Calculated properties

Formula; Symmetry; Case; Functional; Remark; Result
aminated monoclinic HfO2(001), with 3.8 bridging NH2 and 3.8 bridging OH per nm²; -; "F atom (in F5W; bonded to W; accepting an H bond from N, accepting an H bond from O; one of 4 alike) of reacted WF6 (split into F5H2NW (with NH2 from the slab, on Hf and O) and F (on Hf)), coverage 0.95 per nm²"; PBEsol ΔSCF on r2SCAN+rVV10 geometries; "its lab check passed, but had no case like this; the surface is metastable, as it has a lower form; other products may be lower"; F 1s binding energy (referenced to the vacuum level of the adsorbate-free surface, calibrated to one measured line) 689.74 eV
Si(100)-(2×1)-H phase with all dimers doubly occupied as H–Si–Si–H; -; "band of the antisymmetric C-H stretch of CH2 bonded to C and Si (mixed with the antisymmetric C-H stretch of CH2 bonded to two C; one mode per cell) at the reacting site after the step Si-H* + Si(nPr)Cl3 → Si-Si(nPr)Cl2* + HCl, 1.2 nm² cell"; rev-vdW-DF2; "not checked against measurements; the product may have lower forms"; per-cell infrared absorption intensity for light polarized normal to the surface 1.4 km/mol
Rh monomer at an A step (square microfacet) on Pd(111); -; -; transition-state theory on PBEsol; "the same calculation in r2SCAN+rVV10 missed its lab check on barriers; the adatom is metastable, as it's lower once it enters or rearranges the surface"; "step-edge diffusion hop rate per path along the lower side of the step at 25 °C 9.7 s⁻¹; step-edge diffusion hop rate per path along the lower side of the step at 100 °C 2100 s⁻¹; step-edge diffusion hop rate per path along the lower side of the step at 250 °C 960000 s⁻¹; step-edge diffusion hop rate per path along the lower side of the step at 400 °C 2.9e+07 s⁻¹"
zinc-blende GaP; F-43m; Ir on Ga's site, in its lowest form at each charge; DD-r2SCAN; not checked against measurements; "lowest eigenvalue of the elastic dipole tensor in charge state +1, with the Fermi level at the VBM (positive for lattice expansion) -3.7 eV; middle principal elastic dipole moment at charge +1, Fermi level at VBM (sign convention: positive expands the crystal) -3.5 eV; largest principal elastic dipole component, q = +1, Fermi level referenced to and set at the VBM (positive sign for lattice dilation) 2.7 eV"